Simulation summary

Task: estimate the DFT (r2SCAN) result for monoclinic Sr4PSbCl2 (P2/m, No. 10) (remark: doubtful).
Answer: directionally averaged hole effective mass (harmonic mean) 0.596 m0

Q: What does DFT (r2SCAN) give for monoclinic InGa4As5 (Cm, No. 8)?
A: The directionally averaged hole effective mass (harmonic mean) is 0.103 m0.

Q: What does DFT (r2SCAN) give for triclinic Cu3AgSi2S2Se4 (P1, No. 1)?
A: The directionally averaged hole effective mass (harmonic mean) is 0.769 m0 and the E_mix (ref. Cu2SiSSe2 and Ag2SiSSe2, both Cmc21) is 8.179 meV/atom.

Task: estimate the r²SCAN+D3(BJ)+SOC result for monoclinic Rh2As2TeSe (P21, No. 4).
Answer: directionally averaged hole effective mass (harmonic mean) 0.306 m0 and E_mix (ref. RhAsTe and RhAsSe, both P213) 24.96 meV/atom